When gaseous Mo(vtms)(CO)5 (name: pentacarbonyl(vinyltrimethylsilane)molybdenum) is calculated with ωB97X-D3(BJ), the Hirshfeld partial charge on molybdenum is 0.22 e, the Hirshfeld charge on the vinyltrimethylsilane ligand is 0.00 e, the least positive Hirshfeld partial charge among the CO ligands is -0.08 e and the most positive Hirshfeld fragment charge of any coordinated CO is -0.04 e.